1. GaAl₇N₈ (P3m1, trigonal): LDA calculated smallest direct gap 3.403 eV
2. TaWC₂ (C2/m, monoclinic): r2SCAN shortest distance from C to its first shell of neighbours 2.132 Å, longest distance from C to its first shell of neighbours 2.278 Å
3. ZrSnS4 (P2/m), +2% uniaxial strain along [001], other dimensions held: PBE+D3(BJ) mean distance to the nearest neighbour 2.559 Å, shortest distance from S to its first shell of neighbours 2.556 Å, longest distance from S to its first shell of neighbours 2.661 Å
4. WSi (P6̄m2, hexagonal): PET-OMat-S (machine-learned potential) lowest optical phonon at the zone centre (negative if imaginary) 319.6 cm⁻¹
5. Mg₃ZnS₄ (Pm3̄m, cubic), biaxially strained by -2.25% in the (001) plane: PBE energy relative to the unstrained cell 9.945 meV/atom, mean in-plane stress, positive in tension -4.316 GPa
6. Hf₂TaC₃ (Immm, orthorhombic): PBE (remark: doubtful: it includes the strain energy of another functional's geometry) formation energy -0.9 eV/atom
7. HfSnTe₂Se₂ (C2, monoclinic): PBE formation energy -0.4 eV/atom
8. CaHfO2Se (Amm2), at 10 GPa: PBE0@PBE calculated band gap 4.5 eV